Computed values

At the MACE-MPA-0 (machine-learned potential) level, InGaSe2 [P4/mmm] shows a V/N of 24 A^3/atom.

At the GGA-PBEsol level, a neutral Te vacancy defect (site 1 of 2) in Y8Bi3SbTe4 [R-3m] (32-atom cell) shows a D(E) averaged from about 0.4 eV below to about 0.4 eV above EF of 0.431 states/eV per atom.

At the HSE06 hybrid DFT level, neutral interstitial N in Au5SiSb [P4/mmm] (28-atom cell) shows a D(E) averaged from about 0.4 eV below to about 0.4 eV above EF of 0.241 states/eV per atom.

According to WC, a (10-10)-oriented NbV2 surface [P6_3/mmc] (4.4 Å film) has a D(E) averaged from about 0.2 eV below to about 0.2 eV above EF of 1.792 states/eV per atom.

At the GGA-PBEsol level, a neutral La-on-Al antisite (6-fold site) in LaY2Cu2Al7 [C2/m] (36-atom cell) shows a D(E) averaged from about 0.4 eV below to about 0.4 eV above EF of 0.449 states/eV per atom.

At the AM05 level, a (1 0 0)-oriented Rb2KOCl surface [Cmcm] (8.2 Å film) (remark: doubtful: the pseudopotential, basis or grid may have caused an error) shows an EA of 0.4 eV.

According to HSE06 hybrid DFT, In-site Ca in Bi2Te3-type In2Te3 (1 in 14) (remark: doubtful: it includes the strain energy of another functional's geometry) has a substitutional energy of -2.4 eV.

At the HSE12 level, In7FeP8 [P-4m2] (far pair) (remark: doubtful: it includes the strain energy of another functional's geometry) shows a pair interaction energy (negative = attractive) of 0.005 eV.

According to TM, Mn3Cr3Fe5Si5 [R3m] (remark: doubtful) has a formation energy per atom of -0.4 eV atom⁻¹.

According to GGA-PBEsol, Mg4Ag2InGaS8 [Amm2] has a Poisson's ratio (Voigt–Reuss–Hill average) of 0.367, an aggregate compressional wave velocity VP of 4.956 km/s, a polycrystalline transverse sound velocity of 2.273 km/s and a Debye temperature from elastic constants of 270.5 K.

According to GGA-PBEsol, Nb2Mo [I4/mmm] has a D(E) averaged from about 0.2 eV below to about 0.2 eV above EF of 0.884 states/eV per atom and a Fermi-surface average of vF of 5.510 10⁵ m/s.

At the optB88-vdW level, SrCaIr3Rh [R3m] shows a D(E) averaged from about 0.4 eV below to about 0.4 eV above EF of 1.006 states/eV per atom.